When PtZn3 (100) in Pmmn (t_film = 8.7 Å) is calculated with HSE06, the calculated Eg is 0.00 eV.

When nitrogen substituting for carbon (next to 1 Al and 3 W) in WAlC2 in P3m1 (1/18 substitution) is calculated with r2SCAN+rVV10, the near-Fermi-level density of states (DOS, window half-width ≈ 0.4 eV) is 0.346 states/eV per atom.

We ran SOGGA11 on arsenic substituting for selenium (site 3 of 3) in ordered SiS0.5Se1.5 in Cm (1/18 substitution) and found that its net μ_spin per cell is 1 μB and its maximum spin magnetic moment on a single atom is 0.309 μB.

When silicon substituting for aluminum (site 2 of 5) in ordered Ga0.375Al0.625P0.625As0.375 in Cm (doped with 10% silicon) is calculated with HSE06, the calculated largest spacing between adjacent energy levels near the Fermi level is 1.744 eV and the calculated energy gap between occupied and unoccupied states is 0.000 eV.

When HfMo2Ga2 in P4/mbm is calculated with PBEsol, the E_f is -0.27 eV/atom.

We ran LDA on GeTe2 (110) in I-42d (t_film = 12.4 Å) and found that its E_vac − E_CBM is 5.04 eV.

When Hf5Ru4Zn (110) in P4/mmm (t_film = 9.1 Å) is calculated with r2SCAN, the near-Fermi-level density of states (DOS, window half-width ≈ 0.2 eV) is 0.672 states/eV per atom.

When the neutral oxygen self-interstitial in LiSr2AgO4 in P4/mmm (32-site supercell, all Δμ = 0 relative to the elemental phases) is calculated with r2SCAN, the formation energy is 0.81 eV.